Calculations on F4 Hg1 Na2 (No. 227) with r2SCAN+rVV10 yield a magnetic moment per atom of 0.0 μB per atom.
With DFT (PBEsol), we obtain for the (130) surface of CaSc2O3F (Cmcm) a vacuum work function of 2.4 eV.